Simulation summary

Calculations on the reaction O-H* + HfCpCl3 → O-Hf(C5H5)Cl2* + HCl (HfCpCl3 = trichloro(cyclopentadienyl)hafnium) at a full inhibitor layer of bis(dimethylamino)dimethylsilane (bound by SiMe2(NMe2)2 + H* → SiC4H12N* + C2H7N; 2.1 per nm²) on non-crystalline SiO2 with 4.1 surface OH groups per square nanometer (1.45 nm² cell, gas at 10 Pa) with transition-state theory on optB88-vdW//r2SCAN+rVV10 (remark: not checked against measurements; one patch of a glass that a learned potential made; the slab has a lower form; with estimated vibrations) yield an Arrhenius activation energy for reaction from the adsorbed state (250 °C) of 1.08 eV, a common logarithm of the forward reaction rate coefficient (per second, from the adsorbed state) at 250 °C of 0.8, a log10 of the reverse rate constant in s⁻¹ at 250 °C of 10.8 and a log10 of the reaction probability per impingement at T = 250 °C of -8.4.